Simulation summary

Crystal & Space group & System & Method & Remark & Result \\
\hline
Ti$_2$PdAg & Fm$\bar{3}$m & - & PET-OMat-S (machine-learned potential) & without LO-TO splitting & highest zone-center phonon frequency 187 cm-1 \\
Y4Au4SiGe3 & Cm & +1.2% biaxial strain in the (010) plane & DFT-PBEsol & - & volume 20.4 Å³/atom \\
Co$_5$NiSn$_6$ & Cmmm & in the unit cell of Co$_5$NiAl$_6$ & DFT-PBEsol & - & density of states within about 0.4 eV of the Fermi level 0.614 states/eV per atom \\
CeMnCuGe$_2$ & I$\bar{4}$m2 & - & MACE-MPA-0 (machine-learned potential) & - & elastic constant C44 57.93 GPa; Poisson's ratio (Hill average) 0.252; longitudinal speed of sound in a polycrystal 4.529 km/s; transverse speed of sound in a polycrystal 2.607 km/s; elastic Debye temperature 328.2 K \\
ZnGaAsS & R3m & - & DFT-PBEsol & - & volume 21.0 Å³/atom \\
FeCo$_5$Ga$_2$ & I4/mmm & - & DFT-r2SCAN & - & volume 11.7 Å³/atom \\
MgV$_2$O$_5$ & Cmcm & under +3.38% shear between [001] and [100] & DFT-HSE06 & - & largest spin moment on one atom 1.029 μB \\
NiPtBi$_2$O$_8$ & P2/m & - & DFT-PBEsol & - & volume 12.1 Å³/atom \\
LiAg2TaSe4 & I-4 & - & DFT-HSE06 & - & calculated smallest direct gap 2.502 eV \\
zinc metasilicate & R32 & biaxial ε$_∥$ = -1%, (0001) plane & rigid-ion Morse (force field) & - & energy relative to the unstrained cell 2.769 meV/atom; mean in-plane stress, positive in tension -5.040 GPa \\
GaNbO4 & Cmmm & - & PET-OMat-S (machine-learned potential) & without LO-TO splitting & highest zone-center phonon frequency 771 cm-1 \\
cubic RbCdF3 & Pm-3m & - & evGW0@r²SCAN & - & calculated band gap 6.77 eV \\
Ag$_2$CrGaO$_4$ & C2/m & - & r²SCAN0 & - & net magnetic moment 0.00 μB/atom \\
MnPtTe & R3m & -1.5% strain applied along the [1$\bar{1}$00] axis & PET-OMat-S (machine-learned potential) & - & volume 21.3 Å³/atom \\
GeSi4C5 & P3m1 & on the lattice of SnSi4C5 & DFT-r2SCAN & - & shear modulus (Hill average) 175.9 GPa; Young's modulus (Hill average) 388.6 GPa; elastic constant C11 426.6 GPa; elastic constant C12 55.12 GPa; elastic constant C13 16.08 GPa \\
MnFePdNi$_5$ & Amm2 & - & MACE-MPA-0 (machine-learned potential) & - & formation energy -0.10 eV/atom \\
C$_4$Se$_6$ & P2$_1$/c & - & PBEsol0 & - & calculated smallest direct gap 2.468 eV \\
PtS2Cl6 & P-1 & at 4 GPa & DFT (LDA) & - & calculated smallest direct gap 1.492 eV \\
Sr$_2$PtAuZn$_{12}$ & I4/mmm & - & DFT-r2SCAN & - & volume 19.2 Å³/atom \\
Ca$_2$PtO$_4$ & Cmmm & - & MACE-MPA-0 (machine-learned potential) & - & lowest optical phonon at the zone centre (negative if imaginary) 115.5 cm⁻¹ \\
NbAu6Zn & P4/mmm & - & SevenNet-l3i5 (machine-learned potential) & - & volume 18.0 Å³/atom \\
SiCoGe & Pnma & +1% uniaxial strain along [010] & N12 & - & density of states within about 0.4 eV of the Fermi level 0.578 states/eV per atom; energy relative to the unstrained cell 0.630 meV/atom; uniaxial stress, positive in tension 1.327 GPa \\
Ni$_4$Au$_3$ & I4/mmm & - & PBEsol+DMFT & - & largest lasting moment of a d shell in the paramagnet 0.394 μB; largest instantaneous moment of a d shell 1.026 μB; mass enhancement of the quasiparticles 2.607 \\
chromium titanium aluminium carbide & P6$_3$/mmc & -1% strain applied along the [0001] axis & DFT-PBEsol & - & volume 10.6 Å³/atom \\